Computed values

Within r²SCAN, PdFe2Y6 (space group Immm) is found to have a maximum sphere-projected spin moment of 2.46 μB.
NpSr2O5 (space group C2/c) was studied in r2SCAN+U, where its maximum sphere-projected spin moment equals 0.99 μB and its energy of the lowest competing magnetic order relative to the lowest altermagnetic order equals -0.3 meV per magnetic atom.